Calculated properties

formula	symmetry	case	functional	result
InSiTe3	#162	+1% biaxial strain in the (0001) plane	r²SCAN+D4	theoretical smallest direct gap 0.994 eV
HgZn4S2Te3	#160	+1% biaxial strain in the (0001) plane	HSE06	theoretical smallest direct gap 0.348 eV
CuHg2AlTe4	Pmn21	-3% uniaxial strain along [100]	GW (G0W0@HSE06)	theoretical smallest direct gap 0.812 eV; median energy of the optical transitions 4.148 eV
Ag3AuCd2O8	#2	-3.6% biaxial strain in the (010) plane, other dimensions held	HSE06	theoretical smallest direct gap 2.164 eV